1. BiSbSe3 in P-1: DFT-r2SCAN ΔE<sub>f</sub> -0.32 eV atom⁻¹
2. ordered In<sub>4</sub>SbAs<sub>0.5</sub>P<sub>1.5</sub> in Pm: r2SCAN+rVV10 ΔE<sub>f</sub> -0.12 eV atom⁻¹
3. Rb<sub>2</sub>SnSeTe in P2<sub>1</sub>/m: PET-OMat-S (machine-learned potential) ΔE<sub>f</sub> -0.85 eV atom⁻¹
4. Cu<sub>3</sub>NbSe<sub>3</sub>Te in R3m: DFT (LDA) ΔE<sub>f</sub> -0.41 eV atom⁻¹
5. Mg2Cd2S3Se in Cmm2: GAM ΔE<sub>f</sub> -0.77 eV atom⁻¹
6. KInCl<sub>3</sub> in R3: PET-MAD-S 1.6+D3(BJ) (machine-learned potential) ΔE<sub>f</sub> -1.72 eV atom⁻¹
7. TaNb<sub>2</sub>W<sub>5</sub> in Cmcm: PET-MAD-S 1.6 (machine-learned potential) ΔE<sub>f</sub> -0.05 eV atom⁻¹
8. TiCr<sub>2</sub>Ga<sub>5</sub> in I4/mmm: DFT-PBEsol (remark: not the ground state) ΔE<sub>f</sub> -0.16 eV atom⁻¹